DFT results

Calculations on Cu at the bcc W Σ9 (114)[1-10] symmetric tilt GB (A = 0.85 nm² per solute) with DFT-PBEsol (remark: the same calculation in r2SCAN missed its lab check) yield a lowest segregation energy, referenced to a substitutional site in bulk W (negative values favour segregation) of -1.17 eV.